1. Zr2TiNi4Sb4 (I-42m), P substituting for Sb (site 1 of 2), 1 in 12: GGA-PBEsol calculated widest gap near the Fermi level 0.547 eV, calculated gap between filled and empty levels 0.547 eV